First-principles data

We ran RPBE//rev-vdW-DF2 on the reaction Mo(PhEt)2* + O* → Mo(PhEt)* + cyclo[C(CH2CH3)(O)CHCHCHCHCH]* on Mo(110) (PhEt: ethylbenzene) (remark: the path may rise further; only an estimate, as no saddle converged) and found that its activation barrier from the separately adsorbed reactants is 1.37 eV.

When the reaction CH3N(CH2)NH2* + O* → CH3N(CH)NH2* + OH* on the Ru(0001) surface is calculated with optB88-vdW//rev-vdW-DF2 (remark: the same calculation in rev-vdW-DF2 missed its lab check), the activation barrier from the separately adsorbed reactants is 1.65 eV.